Simulation summary

With vdW-DF-cx, we obtain for Cu4Sn (R-3m) a density ρ of 9.19 g/cm³, a formation energy ΔE_cp relative to the most competing phases of 46 meV per atom and an electronic DOS g(E_F) of 0.24 per eV per atom.
Calculations on chalcopyrite BeSiAs₂ with DFT-HSE06 yield a HSE06 minimum same-k energy spacing from the lowest conduction band to the next near the conduction band minimum (up to 5 eV) of 0.00 eV.
With r²SCAN+rVV10, we obtain for wurtzite-derived MgGeN₂ a r2SCAN Boltzmann-transport lattice thermal conductivity κ_l along the best-conducting direction at 300 K of 68.74 W/m-K.
With DFT-r2SCAN, we obtain for NiGa4Al5 (P4/mmm) a density ρ of 5.07 g/cm³, a formation energy ΔE_cp relative to the most competing phases of 129 meV per atom, an atomisation energy per atom of 3.44 eV per atom and an electronic DOS g(E_F) of 0.36 per eV per atom.
Calculations on rhombohedral Pb₃Bi₄O₉ (R3) with DFT-HSE06 yield a formation enthalpy of -1.01 eV per atom.
With DFT-r2SCAN, we obtain for MgZn2-type ZrRu₂ a majority-minus-minority spin polarisation of the current of 0.00 %, a minimum plasma frequency over all directions of 2.61 eV, a max. eigenvalue of the ω_p tensor of 3.38 eV, a resistivity–mean free path product of 14.9 10⁻¹⁶ Ω m², a product of bulk resistivity and mean free path along the most favourable axis of 11.9 10⁻¹⁶ Ω m² and a product of bulk resistivity and mean free path along the least favourable axis of 17.1 10⁻¹⁶ Ω m².
With DFT-r2SCAN, we obtain for orthorhombic OsTe₂ (Pnma) a bulk modulus B_0 of 121 GPa.
With r²SCAN+U, we obtain for tetragonal Ge₂VO₆ (P4₂/mnm) a magnetization M of 0.00 μ_B/atom.
Calculations on trigonal HgAsO₃ (P-31m) with MPB, on r²SCAN+rVV10 with the gap of HSE06 yield a min. pitch of two adjacent waveguides operating at 633 nm of 917 nm.
Calculations on fergusonite YNbO₄ (C2/c) with DFT-r2SCAN yield a r2SCAN Boltzmann-transport lattice thermal conductivity κ_l along the best-conducting direction at 300 K of 5.50 W/m-K.
Calculations on cubic TaCoGe (F-43m) with DFT-HSE06 yield a theoretical direct band gap of 2.28 eV.
With G0W0 from r²SCAN, we obtain for trigonal HgCdZn (P3m1) a G0W0 electron lifetime at 2 eV of 15.5 fs, an inelastic mean free path (IMFP) of 2 eV electrons from G₀W₀ of 21.1 nm, an inelastic mean free path (IMFP) of 5 eV electrons from G₀W₀ of 4.8 nm, a G0W0 quasiparticle lifetime of holes 2 eV below the Fermi level of 9.6 fs and an inelastic scattering length of holes at 2 eV in the G0W0 approximation of 12.0 nm.